At the hybrid DFT (HSE06) level, Zr substituting for Sr in SrNiSn3 (space group I4mm) (1 in 5) shows a substitution energy of 2.1 eV.
At the hybrid DFT (HSE06) level, Mn_{Ni} in MgScNi₄ (space group F-43m) (1 in 16) (remark: doubtful: it includes the strain energy of another functional's geometry) shows a substitution energy of -0.2 eV.
At the SG4 level, Si_{Ge} in Ti₅GeSb₂ (space group C2/c) (1 in 4) (remark: doubtful: it includes the strain energy of another functional's geometry) shows a substitution energy of -0.4 eV.
At the DFT (PBEsol) level, a Ba₅Mg₄Ga(110) slab (space group P4/mmm) (8.8 Å film) shows a surface energy per unit area of 0.5 J m-2.
According to MACE-MPA-0 (machine-learned potential), the (010) surface of ZrTiPt2Si2 (space group Pmc21) (7.4 Å film) has a surface energy per unit area of 2.0 J m-2.
At the DFT (PBEsol) level, an ordered BaSe₀.₈Te₀.₂(100) slab (space group Immm) (7.0 Å film) shows an E_vac − E_CBM of 2.6 eV.
At the PET-MAD-S 1.6 (machine-learned potential) level, Zr₂InN (space group R-3m) shows a volume per atom of 18 A^3/atom.
According to hybrid DFT (HSE06), a CrAsTe(100) slab (space group Pca2₁) (9.4 Å film) has a surface energy per unit area of 0.7 J m-2.